DFT results

compound  system  functional  remark  result  expt.
chalcopyrite copper gallium diselenide  (110) surface, 8.0 Å film  PBE+D3  -  EA 4.16 eV  CuGaSe2 (I-42d): electron affinity = 4 eV
cadmium chloride (CdCl₂)  neutral chlorine monovacancy (VCl) in a sheet, 36-atom cell  LDA  doubtful: a missing or small moment may come from starting with too little spin, or none  net spin magnetic moment per cell 0.000 μ_B; highest spin moment of any atom 0.000 μ_B  -